- pristine (110) surface of rutile SnO2, ordered monolayer of the phosphonic acid C4H11O3P (R-PO(OH)2 → RPO3H* + H*, R = butyl, H* on a surface anion), 3.11 molecules per nm², 2 per cell: rev-vdW-DF2 (remark: this kind of calculation missed its lab check; sensitive to the slab's thickness; a proton has passed between the heads, so the equation gives their average form) molecular layer thickness, taken as the vertical distance from the uncoated surface's top atom to the layer's top atom, H not counted 4.6 Å
- bare Co(0001), ordered monolayer of the alkyne C12H5F17 (R-C≡CH → RCC* + ½ H2, R = 1H,1H,2H,2H-perfluorodecyl), 3.81 molecules per nm², 2 per cell: rev-vdW-DF2 (remark: this kind of calculation missed its lab check) molecular layer thickness, taken as the vertical distance from the uncoated surface's top atom to the layer's top atom, H not counted 14.3 Å